Simulation summary

1. orthorhombic Mn$_5$FeRh$_6$ intermetallic (Immm): r²SCAN net magnetic moment 0.00 μB per atom
2. ZrVAs (Pnma): r²SCAN net magnetic moment 0.00 μB per atom